1. Pd9FeSc2 [P4/mmm]: r²SCAN plasma frequency 3.69 eV, rms Fermi velocity ⟨v_F²⟩^(1/2) 3.64 ×10⁵ m/s, ρλ 15.4 ×10⁻¹⁶ Ω m², lowest plasma frequency ωp 2.93 eV, maximum plasma frequency 4.02 eV, electrical resistivity times electron mean free path (ρ·λ) for transport along the best axis 13.4 ×10⁻¹⁶ Ω m²
2. TbNd2Cs3Te6 [C2/m]: r2SCAN+rVV10 conduction-band effective mass 0.47 m₀
3. BiCoO(AsO4) [P-1]: r2SCAN+U shifted to the HSE06 gap refractive index at 589 nm approximately along c* 2.07, refractive index at 589 nm for light polarized at 38° to b 2.10, real part of the refractive index at 589 nm with the electric field 44° off the a axis 2.12
4. Rh5B2 [C2/c]: r²SCAN V/N 12 Å³ per atom
5. Y3LuS4 [C2/m]: r²SCAN unscreened free-electron (Drude) plasma energy 6.23 eV, lowest bare plasma energy over all polarisations 5.78 eV, lowest plasmon energy 3.10 eV, transparency window width above the plasmon energy 0.00 eV, −Re(ε)/Im(ε) at a wavelength of 633 nm 4.3, solar absorptance of an opaque sample 20 %
6. Ba2Pd3Ga [Cmcm]: r²SCAN ε2^inter(3 eV) 11, ε2^inter(5 eV) 5.5
7. K2AgF3 [Immm]: r2SCAN + spin-orbit coupling magnitude of the valence-band spin splitting 0.00 meV, valence-band spin-splitting constant 0.00 eV Å, conduction-band spin splitting Δc 0.00 meV, conduction-band spin-splitting constant α 0.00 eV Å
8. Ba5Ti2N6 [P-1]: r²SCAN n(Ba 5p) per atom summed over filled states 5.9, centroid of the occupied Ba 5p PDOS (E_VBM = 0) -12.34 eV, n(Ti 3d) per atom summed over filled states 2.5, centroid of the occupied Ti 3d PDOS (E_VBM = 0) -1.76 eV, n(N 2p) per atom summed over filled states 4.5, centroid of the occupied N 2p PDOS (E_VBM = 0) -1.30 eV